First-principles data

* KCuHgF6 (P312): r²SCAN number of electrons in occupied 3p states per K atom 6.0, mean energy of the filled potassium 3p states measured from the valence band edge -9.79 eV, number of electrons in occupied 3d states per Cu atom 8.7, mean energy of the filled copper 3d states measured from the valence band edge -3.33 eV, number of electrons in occupied 5d states per Hg atom 9.9, mean energy of the filled mercury 5d states measured from the valence band edge -3.55 eV
* Rb2NaVS4 (Fddd): r2SCAN+rVV10 shifted to the HSE06 gap long-wavelength refractive index 2.05, electronic contribution to the dielectric constant 4.21, n(589 nm) 2.22, double refraction at long wavelengths 0.021, refractive-index anisotropy at 589 nm 0.025, direct optical absorption onset E_onset at 1 μm⁻¹ 2.86 eV
* VO(SeO3) (vanadyl selenite) (P21/c): r2SCAN+U net magnetization 0.15 T
* KHgIn3 (I4mm): r²SCAN unscreened intraband plasma energy 5.37 eV, unscreened plasma energy (minimum over polarisation directions) 4.79 eV, energy of the lowest-lying plasmon 9.87 eV, localized surface plasmon resonance quality factor −ε_1/ε_2 at 633 nm 0.05, solar absorptance at zero transmittance 37 %, VLT (10 nm film) 23 %
* BaMo2O3(PO4)(P2O7) (Cc): r2SCAN+U spin splitting between the valence band edges 1.27 eV, onset of opposite-spin states above the bottom of the conduction band 0.10 eV
* WMo2 (Cmcm): r²SCAN real permittivity ε′ at 633 nm 4.1, ε″(633 nm) 30
* C16H16ClNO3S (P21): r2SCAN+rVV10 shifted to the HSE06 gap refractive index at 589 nm in a direction 43° from the a axis 1.70, refractive index n_b at 589 nm 1.71, principal index of refraction at λ = 589 nm with vibration direction 29° from c 1.89
* RuPd (P4/nmm): r²SCAN number of electrons in occupied 4d states per Ru atom 7.1, centre of gravity of the occupied Ru 4d states with respect to the Fermi energy -3.15 eV, number of electrons in occupied 4d states per Pd atom 9.2, centre of gravity of the occupied Pd 4d states with respect to the Fermi energy -3.00 eV
* ScGaTeO6 (P-31c): r2SCAN shifted to the HSE06 gap refractive index perpendicular to the c axis at 589 nm 1.97, index of refraction for c-polarized light (589 nm) 1.93
* Y2Ir3PdGe4 (P-4m2): r²SCAN real permittivity ε′ at 633 nm -5.4, ε″(633 nm) 13
* MgCoNi (Imma): r²SCAN single-crystal elastic constant C11 251 GPa, single-crystal elastic constant C12 63.4 GPa, single-crystal elastic constant C13 99.9 GPa, single-crystal elastic constant C22 213 GPa, single-crystal elastic constant C23 84.0 GPa, single-crystal elastic constant C33 201 GPa
* AgZrTeO6 (C2/c): r²SCAN average volume of silver atoms by Bader partitioning 17.0 Å³, average volume of zirconium atoms by Bader partitioning 10.6 Å³, average volume of tellurium atoms by Bader partitioning 8.5 Å³, average volume of oxygen atoms by Bader partitioning 14.1 Å³
* CsCaTiBr6 (C2): r2SCAN+U+rVV10 average titanium spin moment with its induced spin polarisation included 1 μ_B
* Zr2NiRh5 (Pbam): r²SCAN average volume of zirconium atoms by Bader partitioning 11.7 Å³, average volume of nickel atoms by Bader partitioning 12.7 Å³, average volume of rhodium atoms by Bader partitioning 16.5 Å³
* Cr4Ir5Zn (P4/mmm): r²SCAN calculated energy gap 0.0 eV
* Ba2SrCu3O6 (P4/mmm): r2SCAN+U unsigned quadrupole coupling constant (QCC) of Sr 53.5 MHz, highest pure quadrupole resonance frequency of strontium 8.92 MHz
* C14H8ClCuN4 (P2/c): r2SCAN+rVV10 average QTAIM charge of Cu 0.73 e, average QTAIM charge of C 0.31 e, average QTAIM charge of N -1.28 e, average QTAIM charge of H 0.09 e, average QTAIM charge of Cl -0.68 e
* CrTa2Te6 (P-1): r2SCAN+rVV10 bulk modulus 27 GPa
* Ba9Ca3Mo4N16 (P21): HSE06 calculated smallest direct band-gap energy E_g,dir 3.04 eV, calculated energy gap including spin-orbit interaction 3.04 eV
* Yb2Cu2In (P4/mbm): r²SCAN spectral width of the hyperbolic regime 0.00 eV, absorptive part ε_2 of the interband dielectric function averaged from 800 to 2500 nm 50
* Zr3FeZn2 (P4/mmm): r²SCAN volume 18 Å³ per atom
* B3AsO6 (C2/c): HSE06 calculated energy gap 5.7 eV
* Ba2RhTeO6 (R-3m): r2SCAN shifted to the HSE06 gap long-wavelength refractive index 2.69, electronic contribution to the dielectric constant 7.24, n(589 nm) 3.28, double refraction at long wavelengths 0.019, refractive-index anisotropy at 589 nm 0.409, direct optical absorption onset E_onset at 1 μm⁻¹ 1.77 eV
* Ba2Zn3Ge (Fmmm): r²SCAN real permittivity ε′ at 633 nm -5.0, ε″(633 nm) 11